DFT results

Within optB86b-vdW, CrW5Pt2 (space group P-4m2, tetragonal) (remark: doubtful: it includes the strain energy of another functional's geometry) is found to have an alloy formation enthalpy from the Pm-3n parent compounds Cr3Pt and W3Pt of 14.09 meV per atom.